Simulation summary

| Crystal | Case | Functional | Remark | IP [eV] |
|---|---|---|---|---|
| SnO | 2D sheet | r2SCAN | - | 5.78 |
| W2SSe3 | 2D sheet | LAK | doubtful | 5.17 |
| Mo2S3Te | sheet, -3% biaxial strain in its plane | r2SCAN | - | 5.23 |
| CdI2 | sheet | LDA | - | 6.32 |
| Sb3In2GaSe6Te3 | sheet | PW91 | doubtful | 4.85 |
| MoTe2 | 2D sheet | WC | - | 4.89 |
| Ge4S2SeTe | 2D sheet | HSE06 | doubtful | 4.43 |
| SnBa3O4 | 2D sheet | HSE06 | doubtful | 3.56 |
| BiSnSbTe4 | 2D sheet, -3% in-plane biaxial strain | PBE0@PBE | - | 5.04 |
| GeSb2Se4 | 2D sheet | LDA | doubtful | 5.64 |
| Sn3S2Se4 | 2D sheet, -0.8% in-plane biaxial strain | optB88-vdW | doubtful | 6.17 |
| GaIn5Se6 | 2D sheet | LDA | doubtful | 6.12 |
| InSb3S6 | 2D sheet | HSE06@PBE | doubtful | 5.84 |
| SnSSe | 2D sheet | TPSS | - | 6.15 |
| ZrHfS2Se2 | 2D sheet, +1.5% in-plane biaxial strain | PBEsol | - | 6.01 |
| GeSnSe4 | sheet, on the lattice of HfSnSe4 | PW91 | - | 5.86 |